Simulation summary

Q: What does r²SCAN give for an added chlorine atom in amorphous Mo2C (in one cell, at the most stable site, with nearby atoms Mo 2.34, Mo 2.41, Mo 2.44, Mo 2.54, Mo 2.70, Mo 2.95, Mo 2.99 Å away) (remark: a most stable site has a host atom moved to another place, and a lower one may have been missed; a learned potential made the glass)?
A: The partial charge on chlorine from Bader analysis is -0.79 e, the approximate partial volume of Cl is 15.0 Å3 and the largest single-atom displacement in the host matrix (species: C) is 2.90 angstrom.

Task: estimate the r2SCAN on r2SCAN+rVV10 geometries result for a Cl atom (bonded to W, and to Ir of the surface; Cl-W 2.82 Å, Cl-surface Ir 2.34 Å) of intact adsorbed WOCl4 on Ir(111) surface with a 1/4 ML (2×2) oxygen overlayer in fcc hollow sites (coverage 0.98 per nm²) (remark: partly dissociated, with a bond stretched by over 18%; at best metastable, as a reacted form is lower; a bond of the surface opens).
Answer: ground-state q_Bader(Cl) -0.44 e, Cl Bader charge (core-hole state, incl. hole charge) 0.03 e and change in adsorbate Bader electron population from the ground state to the core-hole state (overestimates electron transfer) 0.61

Q: What does r2SCAN on r2SCAN+rVV10 geometries give for a Cl atom (bonded to Hf, and to La of the surface; one of 2 alike) of intact adsorbed HfCl4 on bare hexagonal La2O3(0001) (coverage 0.83 per nm²)?
A: The ground-state q_Bader(Cl) is -0.67 e and the difference between the highest and lowest initial-state Cl 2p3/2 shifts of like atoms is 0.21 eV.

Task: estimate the r²SCAN result for the bound Cl–vacancy pair, with the vacancy on the N site, in AlTiN2 [I4_1/amd] (Cl next to 3 Al and 3 Ti and 2 N).
Answer: q_Bader(Cl) -1.04 e and QTAIM atomic basin volume of Cl 15.4 Å3

Task: estimate the r2SCAN on r2SCAN+rVV10 geometries result for a Cl atom (in Cl3Ti; bonded to Ti; one of 2 alike) of reacted TiCl4 (split into Cl3Ti (on In and O) and Cl (on In)) on bare (111) slab of bixbyite-phase In2O3 (coverage 0.56 per nm²) (remark: other products may be lower).
Answer: ground-state q_Bader(Cl) -0.56 e, Cl Bader charge (core-hole state, incl. hole charge) 0.07 e, change in adsorbate Bader electron population from the ground state to the core-hole state (overestimates electron transfer) 0.29 and difference between the highest and lowest initial-state Cl 2p3/2 shifts of like atoms 0.22 eV

Q: What does r2SCAN on r2SCAN+rVV10 geometries give for a Cl atom (bonded to Ga; accepting 2 H bonds from O) of intact adsorbed GaMe2Cl on α-cristobalite SiO2(101) with 4.9 single silanols per nm² (coverage 0.61 per nm²)?
A: The ground-state q_Bader(Cl) is -0.68 e, the Cl Bader charge (core-hole state, incl. hole charge) is 0.06 e and the change in adsorbate Bader electron population from the ground state to the core-hole state (overestimates electron transfer) is 0.11.

Task: estimate the r²SCAN result for an added Cl atom (bonded to 5 Ti at 2.45 to 2.50 Å; in the electrode's outer plane) at Cl on N's site (in the electrode's outer plane) in a stack of monoclinic ZrO2(010) sandwiched between TiN(001) electrodes with an excess of 5.5 O atoms/nm² (remark: one small model of the interface).
Answer: q_Bader(Cl) in the ground state -0.75 e

Task: estimate the r2SCAN on r2SCAN+rVV10 geometries result for a Cl atom (bonded to Ge; accepting an H bond from O; one of 3 alike) of intact adsorbed GeCl4 on amorphous HfO2 with 6.7 OH per nm² (coverage 0.84 per nm²) (remark: one small patch, and a learned potential made the glass; at best metastable, as a reacted form is lower).
Answer: ground-state q_Bader(Cl) -0.58 e, Cl Bader charge (core-hole state, incl. hole charge) 0.07 e, change in adsorbate Bader electron population from the ground state to the core-hole state (overestimates electron transfer) 0.16 and difference between the highest and lowest initial-state Cl 2p3/2 shifts of like atoms 0.14 eV